A free-standing 2D crystal of Sb$_4$S$_2$SeTe$_3$ (Cm, no. 8) (3-layer-thick film) was studied in rVV10, where its cleavage energy E$_{cl}$ equals 0.54 J/m^2.
A free-standing 2D crystal of AlB$_3$N$_2$P$_2$ (Cm, no. 8) (2-layer-thick film) was studied in r2SCAN+D3(BJ), where its cleavage energy E$_{cl}$ equals 0.39 J/m^2.
Within rVV10, a free-standing 2D crystal of PoHgSe$_2$ (C2/m, no. 12) (layer count 1) is found to have a cleavage energy E$_{cl}$ of 0.57 J/m^2.
Within r2SCAN+D3(BJ), a sheet of AcFBrI (R3m) (2 layers) is found to have a cleavage energy E$_{cl}$ of 0.19 J/m^2.
Within r2SCAN+D3(BJ), a free-standing 2D crystal of titanium vanadium platinum selenide (TiVPtSe$_6$) (Cm, no. 8) (2-layer-thick film) is found to have a cleavage energy E$_{cl}$ of 0.45 J/m^2.
Within r2SCAN+D4, a free-standing 2D crystal of Te$_2$Se (R3m, no. 160) (layer count 1) is found to have a cleavage energy E$_{cl}$ of 0.29 J/m^2.
A free-standing 2D crystal of cadmium chloride (CdCl$_2$) (R$\bar{3}$m, no. 166) (3-layer-thick film) was studied in SevenNet-l3i5+D3(BJ) (machine-learned potential), where its cleavage energy E$_{cl}$ equals 0.20 J/m^2.
A free-standing 2D crystal of Hf$_2$Ti$_2$Se$_5$Te$_3$ (Pm, no. 6) (2-layer-thick film) was studied in r2SCAN+D3(BJ), where its cleavage energy E$_{cl}$ equals 0.37 J/m^2.